Computed values

* gaseous antimony tribromide (SbBr3), Sb atom (bonded to 3 Br), isolated gas-phase molecule: r2SCAN+rVV10 antimony–bromine bond length 2.50 angstrom